Calculated properties

At the DFT (PBEsol) level, B1 MgO with 1 substitutional Be on the Mg sublattice per 16-formula-unit supercell ((111) film at +1% biaxial strain, space group Cm, pseudocubic axes a ≤ b ≤ c) (remark: not checked against measurements) shows a unit cell parameter a of 4.220 Å, a unit cell parameter b of 4.221 Å, a lattice parameter c of 4.221 Å, a cell volume per formula unit of 18.80 Å³ and a maximum deviation of the cell angles from 90° of 0.7 deg.
According to r2SCAN+rVV10, the reaction Ru(C6H6)(chd) → Ru(C6H6)* + chd (Ru(C6H6)(chd) = (benzene)(1,3-cyclohexadiene)ruthenium) on AlN(0001) with 0.75 ML NH2 + 0.25 ML NH3 on the surface Al atoms (lateral cell area: 1.00 nm²) (remark: the polar slab has an unscreened field) has a length of the new Ru-N bond in the product of 2.21 Å.
According to transition-state theory on CCSD(T)//PBE0-D3(BJ) with Lindemann falloff, the gas-phase reaction CH3C(NH)NH2 → CH3CN + NH3 (remark: the same calculation in ωB97M-V missed its lab check on main-group rates) has a log10 of the first-order rate constant in s⁻¹ at 300 °C under 100 Pa of N2 of -11.0.
At the PBE0-D3(BJ)//ωB97X-D3(BJ) level, the gas-phase dissociative ionization e⁻ + SiHFClBr → SiHFCl⁺ + Br + 2 e⁻ (remark: not checked against measurements) shows a reaction threshold energy from thermochemistry at 0 K of 12.17 eV.
According to HSE06 at r2SCAN's lattice, Si(Hf)-Y(Hf) in monoclinic HfO2 (charge -1, C1 symmetry, local vibrational mode: the highest of 3, mainly a stretch of O-Si) (remark: its lab check passed, but had no case like this; the structure may be metastable in r2SCAN) has a harm. freq. of 939 cm^-1.
According to transition-state theory on optB88-vdW//r2SCAN+rVV10 (no better than guessing on published processes), the initial uptake of tetrakis(dimethylamido)hafnium after the inhibitor acetylacetone (enol) (100 Pa; a full layer wherever it stays) on bare tungsten(110) versus amorphous Ta2O5, OH coverage 4.7 nm⁻² (gas-phase precursor at a pressure of 10 Pa) (remark: r2SCAN+rVV10 missed its lab check on sticking probabilities; first steps on ideal surfaces, not a film's selectivity; one patch of a glass that a learned potential made; the limits are for a further step that takes 1 s or no time; the slab has a lower form; this approach missed its lab check on selectivity; uptake on W(110) may be too high) has a lower estimate of log10 of the relative uptake rate, W(110) vs. Ta2O5, at T = 150 °C of -20.7 and a log10(uptake rate on W(110) / uptake rate on Ta2O5) at 150 °C, upper limit of -14.5.
At the RPBE//rev-vdW-DF2 level, cleavage of nitrogen from surface-bound (CH3)3CN, with CH3C(CH3)CH3 and N both staying adsorbed, on tetragonal WSi2(112) terminated by silicon (remark: not checked against measurements) shows a reaction energy E_rxn, non-interacting separate adsorbates of -0.87 eV.
At the harmonic transition-state theory on RPBE//rev-vdW-DF2 level, the reaction CH3NC(CH3)NCH* + O* → CH3NC(CH3)NC* + OH* on Cu(111) shows a log10 of the forward rate constant in site⁻¹ s⁻¹ at 200 °C and unit coverages of 7.8, a log10 of the forward rate constant in site⁻¹ s⁻¹ at 300 °C and unit coverages of 8.7, a log10 of the forward rate constant in site⁻¹ s⁻¹ at 400 °C and unit coverages of 9.4 and a log10 of the reverse rate coefficient in s⁻¹ per surface site at 300 °C, for unit coverages of the reacting species of 2.7.
At the DD-r2SCAN level, V(In) in GaInO4Zn (No. 10) (ordered cation arrangement, most stable geometry at each charge q) (remark: not checked against measurements) shows a minimum principal component of the elastic dipole tensor, charge state -3, Fermi level at the valence band maximum (positive for expansion) of -0.4 eV, a second-largest principal value of the elastic dipole tensor P_ij at q = -3 with the Fermi level at the valence band edge (positive sign for expansion) of 2.8 eV and a highest elastic dipole principal value for the defect with charge -3, Fermi level at the top of the valence band (expansion positive) of 4.4 eV.
According to r2SCAN-D4//ωB97X-D3(BJ), O⁻ formation from gaseous SnOBr by electron-induced ion-pair dissociation, leaving SnBr⁺ (remark: not checked against measurements) has a reaction threshold energy from thermochemistry at 0 K of 9.24 eV.
According to rev-vdW-DF2, Mo(C2H5)Br3/Mo(110) (remark: some starts fell apart, so it may be short-lived) has a minimum Mo-Mo bond length between adsorbate and surface of 2.55 Å, a d(Br_ads–Mo_surf), shortest of 2.71 Å, a d(C_ads–Mo_surf), shortest of 2.57 Å, a r_max(Mo–Br), adsorbate-internal bonds of 2.88 Å, a r_max(Mo–C), adsorbate-internal bonds of 2.57 Å and a C-C bond length of the adsorbed species of 1.53 Å.
According to hybrid DFT (HSE06), O on P's site in zinc-blende GaP (F-43m) (charge 0, spin 1/2, about C3v symmetry, nucleus: Ga with 4 P at 2.36 Å, 3.87 Å from the atom with the most spin, mean of 3 alike) has a net spin within the atom's Voronoi cell of 0.023 electrons, a N_s↑ − N_s↓ in the atom's PAW sphere of 0.007 electrons, a spin-up minus spin-down p occupation in the atom's PAW sphere of 0.010 electrons and an atomic d spin population ρ_d (PAW sphere) of 0.004 electrons.
According to DFT (r2SCAN), migration of the tantalum vacancy in CTa (No. 225) (diffusion of the material's own atoms) (remark: not checked against measurements; activation energies built on it missed their lab check) has a barrier to long-range 3D migration of 5.42 eV.
According to scalar-relativistic r2SCAN, an isolated pair of neutral K and W atoms (lowest electronic state found, positive if the W end is positive) has a dipole at 0.7 Å internuclear separation of -0.57 D, a dipole at 0.8 Å internuclear separation of 1.03 D, a dipole at 0.9 Å internuclear separation of -0.77 D, a dipole at 1 Å internuclear separation of -0.48 D, a dipole at 1.1 Å internuclear separation of 0.10 D and a dipole at 1.2 Å internuclear separation of 0.31 D.
At the DD-r2SCAN level, a vacancy of Ga in CuAu-I ordered InGaAs2 (P-4m2) (net spin 0 μB at charge -1 and 1 μB at charge -2) (remark: the spin is unsure; may be a broken-symmetry spin state) shows a ΔQ (-1/-2) of 6.59 amu^½ Å and a peak atomic displacement for the -1/-2 charge-state pair of 0.32 Å.
According to ωB97X-D3(BJ), the transition state of the gas-phase ligand exchange Ni(CH2CHCH2)Cp + SiH2Cl2 → NiHCp + SiHCl2CH2CHCH2 (triplet path) has a length of the breaking Ni–C bond of 2.13 Å, a Mayer bond index of the breaking Ni···C bond of 1.03, a length of the breaking Si–H bond of 1.69 Å, a Mayer bond index of the breaking Si···H bond of 0.48, a d(Ni–H) of the forming bond of 1.62 Å and a Mayer bond order between the bond-forming Ni and H atoms of 0.47.
At the r2SCAN+rVV10 level, a surface F atom (bonded to Si; level with the surface's top heavy atom; one of 4 alike) of (101)-oriented α-cristobalite SiO2 with 4.9 × 10¹⁴ surface F atoms/cm² shows a F–Si bond length of 1.57 Å.
At the rev-vdW-DF2//r2SCAN+rVV10 level, MoF6 adsorbed on hydroxylated hexagonal La2O3(0001), with 10.0 OH per nm² (coverage 0.83 per nm², intact) (remark: not checked against measurements; one of several forms of this termination; the surface is metastable, as it has a lower form; a bond of the surface opens) shows an adsorption energy (negative if bound) of -3.10 eV.
According to r2SCAN+rVV10 with PBEsol's Born charges and ε∞, rock-salt MgO with 2 Sr for Mg in 16 formula units (one quasi-random cell, stress-free, space group Fmmm, pseudocubic axes a ≤ b ≤ c, single domain at 0 K and fixed strain) (remark: this method missed its lab check; r2SCAN+rVV10 misses the rise in permittivity seen in real (Be,Mg)O films) has an average total (electronic + ionic) dielectric constant of 17.4, a total (electronic + ionic) dielectric constant along a of 16.1, a static permittivity in the b direction of 16.1 and a static dielectric constant along c of 19.8.
At the DFT (r2SCAN) level, a self-supporting film (orientation (100), thickness 0.62 nm) of Au (No. 225) (3-monolayer film, J ∥ [001], 300 K) (remark: not checked against measurements) shows a ballistic electrical conductance per unit width with a rigid -0.2 eV shift of the Fermi level of 7.44 G₀/nm, a ballistic electrical conductance per unit width with a rigid -0.1 eV shift of the Fermi level of 7.62 G₀/nm, a ballistic electrical conductance per unit width with a rigid +0.1 eV shift of the Fermi level of 7.84 G₀/nm and a ballistic electrical conductance per unit width with a rigid +0.2 eV shift of the Fermi level of 8.07 G₀/nm.
At the ωB97X-V level, the gas-phase oxidative-addition TS for W(CO)5 + Si2H6 → W(SiH3)2(CO)5 (reaction path with spin multiplicity 1) shows a magnitude of the imaginary vibrational frequency of 208 cm^-1 and a Hirshfeld charge of the first reactant fragment of -0.06 e.
At the scalar-relativistic LDA level, a free pair of neutral krypton and osmium atoms (lowest-energy state found, zero impact parameter, as a function of c.m. collision energy) (remark: not checked against measurements; lacks spin-orbit coupling, which matters here) shows a r_min at 1 eV of 2.108 Å, a r_min at 3 eV of 1.919 Å, a r_min at 10 eV of 1.685 Å, a r_min at 30 eV of 1.443 Å and a r_min at 100 eV of 1.173 Å.
At the r2SCAN+rVV10 level, P42/nmc tetragonal ZrO2 containing 3.12% indium and 3.12% tantalum on the metal sites (fully relaxed, single Zr30InTaO64 SQS) shows a Q_Bader(In), mean of 2.03 e, a Q_Bader(Zr), mean of 2.70 e, a Q_Bader(Ta), mean of 3.00 e and a Q_Bader(O), mean of -1.34 e.
According to r2SCAN+rVV10, the reaction Si-O + H2O → Si-OH + H-O of one molecule with one Si-O bond in amorphous-phase Al2SiO5 (single site chosen for a low-energy product: bond length 1.61 Å, Si under attack bound to 4 O, departing O bound to 1 Si and 1 Al with a bond angle of 113°) (remark: a learned potential made the glass; other bonds change too) has a change in zero-point energy on forming the prereaction complex from the gas-phase molecule and the empty glass of 0.12 eV and a ZPE correction to the reaction energy (from the gas-phase molecule and pristine glass) of 0.08 eV.